Within r²SCAN+rVV10, CuCd2GaSe2S2 [Cm] is found to have an incompressibility of 59 GPa. Within r²SCAN+rVV10, the BeCd4Te5 (132) surface [I-4] is found to have an electron affinity Eea calculated with a semilocal XC functional of 3.93 eV and an ionization potential (semilocal DFT) of 5.52 eV. Within r²SCAN+rVV10, Zn5Ni6La3 [Immm] is found to have a magnetization M of 0.00 Bohr magnetons per atom. Within BEEF-vdW, on RPBE's structures, the NiMn3Zr2 (10-11) surface [R-3m] is found to have an E_ads(H) from BEEF-vdW of -0.65 eV, a ΔE_CH3* (BEEF-vdW) of 0.25 eV and a ΔE_H* − ΔE_CH3* (BEEF-vdW) of -0.90 eV. Within r²SCAN, the Co13Fe2 (312) surface [C2/m] is found to have a surface formation energy of 2.50 J m⁻². the Zn2Ti3N (111) surface [P4132] was studied in BEEF-vdW, on RPBE's structures, where its E_ads(H) from BEEF-vdW equals -1.06 eV. Within r²SCAN, paulmooreite (Pb2As2O5) is found to have a ΔEf of -1.35 eV atom⁻¹. Within r²SCAN, DyRb5O4 [Pmmn] is found to have a volume per atom of 25.1 Å3/atom.